Compound & Space group & System & Functional & EA [eV] \\
\hline
Cd2HgSeTe2 & P3m1 & (11-20) surface, 4.5 Å film & r²SCAN & 3.68 \\